crystal, symmetry, system, theory, strain energy [meV atom⁻¹], average in-plane stress (tensile positive) [GPa]
SnPbGe4S2Te4, Cm, -1.5% biaxial strain in the (001) plane, r²SCAN, 1.766, -0.665